Calculated properties

When a C atom (in C6H18HfN3; bonded to 3 H and N; one of 2 alike) of the adsorbed product of the step N-Hf(NEtMe)3* + NH3 → N-Hf(NH2)(NEtMe)2* + HNEtMe (earlier: Hf(NEtMe)4 binds at N-H and loses NEtMe as HNEtMe) on (0001)-oriented β-Si3N4 with surface concentrations of 6.0 × 10¹⁴ NH2/cm² and 6.0 × 10¹⁴ NH/cm² (coverage 0.67 per nm²) is calculated with PBEsol ΔSCF on r2SCAN+rVV10 geometries (remark: its lab check passed, but had no case like this; the product may have lower forms), the core-level C 1s binding energy (from the vacuum level of the adsorbate-free surface, calibrated to one measured line) is 289.20 eV.

When a C atom (in a molecule with no bond to the surface; bonded to 3 H and C; one of 4 alike) of intact adsorbed Si(OEt)4 on a-SiO2 with OH coverage of 4.1 nm⁻² (coverage 0.69 per nm²) is calculated with r2SCAN ΔSCF on r2SCAN+rVV10 geometries (remark: its lab check passed, but had no case like this; one small patch, and a learned potential made the glass; the surface is metastable, as it has a lower form), the core-level C 1s binding energy (from the vacuum level of the adsorbate-free surface, calibrated to one measured line) is 290.42 eV.

When a C atom (bonded to 3 H and Si; C-Si 1.89 Å) of intact adsorbed SiHMe3 on pristine Ru(0001) (coverage 0.99 per nm²) is calculated with PBEsol ΔSCF on r2SCAN+rVV10 geometries (remark: its lab check passed, but had no case like this; at best metastable, as a reacted form is lower), the core-level C 1s binding energy (from the Fermi level, calibrated to one measured line) is 283.44 eV.

We ran r2SCAN ΔSCF on r2SCAN+rVV10 geometries on a C atom (bonded to 3 H and C; C-C 1.52 Å; one of 2 alike) of gaseous N,N'-diisopropyl-N'',N''-dimethylguanidine (Hguan) (isolated molecule) and found that its core-level C 1s binding energy (from the vacuum level, calibrated to one measured line) is 289.89 eV, its core-level C 1s binding-energy shift (relative to C bonded to 4 H in gaseous CH4) is -0.95 eV, its initial-state part of the C 1s shift (relative to C bonded to 4 H in gaseous CH4) is -0.15 eV and its final-state (screening) part of the C 1s shift (relative to C bonded to 4 H in gaseous CH4) is -0.80 eV.

When a C atom (in C2H6N; bonded to 3 H and N; one of 2 alike) of reacted Ta(NMe2)5 (split into C8H24N4Ta (on Rh) and C2H6N (on Rh)) on pristine Rh(111) (coverage 1.01 per nm²) is calculated with r2SCAN ΔSCF on r2SCAN+rVV10 geometries (remark: its lab check passed, but had no case like this; other products may be lower), the core-level C 1s binding energy (from the Fermi level, calibrated to one measured line) is 285.23 eV.

We ran RPBE ΔSCF on r2SCAN+rVV10 geometries on a C atom (bonded to O and 2 C; one of 6 alike) of gaseous tris(acetylacetonato)rhodium (Rh(acac)3) (isolated molecule) (remark: its lab check passed, but lacked some of these elements) and found that its core-level C 1s binding energy (from the vacuum level, calibrated to one measured line) is 291.41 eV and its core-level C 1s binding-energy shift (relative to C bonded to 4 H in gaseous CH4) is 0.57 eV.

We ran RPBE ΔSCF on r2SCAN+rVV10 geometries on a C atom (in C2H5O; bonded to 2 H, O and C) of reacted Si(OEt)4 (split into C6H15O3Si (on Mo and O) and C2H5O (on Mo)) on p(2×1)-O/Mo(110) (0.5 ML, threefold hollow) (coverage 0.89 per nm²) (remark: its lab check passed, but had no case like this; other products may be lower) and found that its core-level C 1s binding energy (from the Fermi level, calibrated to one measured line) is 286.11 eV.

We ran PBEsol ΔSCF on r2SCAN+rVV10 geometries on a C atom (bonded to 3 H and Si; one of 3 alike) of intact adsorbed SiMe3(OEt) on HfO2(-111) (monoclinic, hydroxylated, 2.3 terminal OH nm⁻² + 2.3 bridging OH nm⁻²) (coverage 0.76 per nm²) (remark: its lab check passed, but had no case like this) and found that its core-level C 1s binding energy (from the vacuum level of the adsorbate-free surface, calibrated to one measured line) is 289.23 eV.

We ran PBEsol ΔSCF on r2SCAN+rVV10 geometries on a C atom (bonded to 3 H and C; one of 4 alike) of intact adsorbed Zr(NEtMe)4 on hydroxylated α-Al2O3(0001), with 15.3 bridging OH per nm² (coverage 0.73 per nm²) (remark: its lab check passed, but had no case like this) and found that its core-level C 1s binding energy (from the vacuum level of the adsorbate-free surface, calibrated to one measured line) is 289.01 eV.

We ran RPBE ΔSCF on r2SCAN+rVV10 geometries on a C atom (bonded to 2 H, N and C) of intact adsorbed HNEtMe on bare RuAl(110) (coverage 1.00 per nm²) (remark: its lab check passed, but had no case like this) and found that its core-level C 1s binding energy (from the Fermi level, calibrated to one measured line) is 286.17 eV.

We ran PBEsol ΔSCF on r2SCAN+rVV10 geometries on a C atom (in C4H12N, which has no bond to the surface; bonded to 2 H and 2 C; one of 2 alike) of reacted BuNH2 (turned into C4H12N (with H from the slab, with no bond to the surface)) on hydroxylated (001) face of anatase-phase TiO2 bearing 4.7 terminal OH groups per square nanometer (coverage 0.78 per nm²) (remark: the real surface's full reconstruction is left out; other products may be lower) and found that its core-level C 1s binding energy (from the vacuum level of the adsorbate-free surface, calibrated to one measured line) is 290.60 eV.

When a C atom (in C2H5O; bonded to 2 H, O and C) of reacted Si(OEt)4 (split into C6H15O3Si (on Ir and O) and C2H5O (on Ir)) on p(2×2)-O/Ir(111) (0.25 ML, fcc hollow) (coverage 0.98 per nm²) is calculated with RPBE ΔSCF on r2SCAN+rVV10 geometries (remark: its lab check passed, but had no case like this; other products may be lower), the core-level C 1s binding energy (from the Fermi level, calibrated to one measured line) is 284.75 eV.

When a C atom (bonded to 3 H and Ga; one of 3 alike) of intact adsorbed GaMe3 on pristine MgO(100) (coverage 0.71 per nm²) is calculated with HSE06 ΔSCF on r2SCAN+rVV10 geometries (remark: its lab check passed, but had no case like this), the core-level C 1s binding energy (from the vacuum level of the adsorbate-free surface, calibrated to one measured line) is 288.07 eV.

When a C atom (bonded to O and Co; one of 2 alike) of intact adsorbed Co(CO)3(NO) on bare (100)-oriented silicon surface with asymmetric dimers in a primitive (2×2) pattern (coverage 0.85 per nm²) is calculated with PBEsol ΔSCF on r2SCAN+rVV10 geometries (remark: its lab check passed, but had no case like this; less sure, as electrons probably drifted into a level that the hole pulls down), the core-level C 1s binding energy (from the vacuum level of the adsorbate-free surface, calibrated to one measured line) is 291.50 eV.

We ran HSE06 ΔSCF on r2SCAN+rVV10 geometries on a C atom (bonded to O, and to Al of the surface) of intact adsorbed CO on pristine AlN(10-10) (coverage 1.08 per nm²) (remark: its lab check passed, but had no case like this; less sure, as electrons probably drifted into a level that the hole pulls down) and found that its core-level C 1s binding energy (from the vacuum level of the adsorbate-free surface, calibrated to one measured line) is 293.37 eV.

When a C atom (bonded to 3 H and C; C-C 1.49 Å; the lower in binding energy of 2 such; one of 2 alike) of gaseous pentamethylcyclopentadiene (C5Me5H) (isolated molecule) is calculated with r2SCAN ΔSCF on r2SCAN+rVV10 geometries, the core-level C 1s binding energy (from the vacuum level, calibrated to one measured line) is 290.34 eV, the core-level C 1s binding-energy shift (relative to C bonded to 4 H in gaseous CH4) is -0.50 eV, the initial-state part of the C 1s shift (relative to C bonded to 4 H in gaseous CH4) is 0.31 eV and the final-state (screening) part of the C 1s shift (relative to C bonded to 4 H in gaseous CH4) is -0.81 eV.

When a C atom (in C2H5; bonded to 2 H and C, and to Al and 2 Ni of the surface) of reacted GaEt3 (split into C4H10Ga (on Al and Ni) and C2H5 (on Al and Ni)) on bare NiAl(110) (coverage 1.08 per nm²) is calculated with PBEsol ΔSCF on r2SCAN+rVV10 geometries (remark: its lab check passed, but had no case like this; other products may be lower), the core-level C 1s binding energy (from the Fermi level, calibrated to one measured line) is 284.05 eV.

When a C atom (bonded to 3 H and Al, and to Ta of the surface; one of 2 alike) of intact adsorbed AlMe3 on bare cubic TaN(100), distorted (coverage 0.65 per nm²) is calculated with PBEsol ΔSCF on r2SCAN+rVV10 geometries (remark: its lab check passed, but had no case like this; the thin slab distorts; the surface is metastable, as it has a lower form; the slab is probably too thin, so it may be 0.4 eV off), the core-level C 1s binding energy (from the Fermi level, calibrated to one measured line) is 284.64 eV.

When a C atom (in C4F5; bonded to 2 F and C) of reacted hexafluorobutadiene (split into C4F5 (on Ni and Si) and F (on Si)) on bare NiSi (010) substrate (Pnma axes, b < a, c) (coverage 0.89 per nm²) is calculated with r2SCAN ΔSCF on r2SCAN+rVV10 geometries (remark: its lab check passed, but had no case like this; the thin slab distorts; the surface is metastable, as it has a lower form; other products may be lower), the core-level C 1s binding energy (from the Fermi level, calibrated to one measured line) is 287.35 eV.

When a C atom (in C5CrO5; bonded to O and Cr) of reacted Cr(CO)6 (split into C5CrO5 (on Cu) and CO (on Cu)) on pristine Cu(111) (coverage 1.14 per nm²) is calculated with PBEsol ΔSCF on r2SCAN+rVV10 geometries (remark: its lab check passed, but had no case like this; other products may be lower; a charge-transfer final state, so the main line may lie higher), the core-level C 1s binding energy (from the Fermi level, calibrated to one measured line) is 286.10 eV.